First-principles data

According to r2SCAN+rVV10 with HSE06 band edges, HfO2(011) [Pbca] covered by Mo2N(101) (remark: this method failed a lab check: a barrier's change between two metals on one substrate) has an electron barrier of 1.67 eV and a hole barrier of 4.34 eV. According to r2SCAN+rVV10 with HSE06 band edges, P4/mmm TiAlN2(001) [rock salt (100)] on I-42d AgAlSe2(103) (remark: this method failed a lab check: a barrier's change between two metals on one substrate) has an electron barrier of 0.817 eV and a hole barrier of 1.50 eV.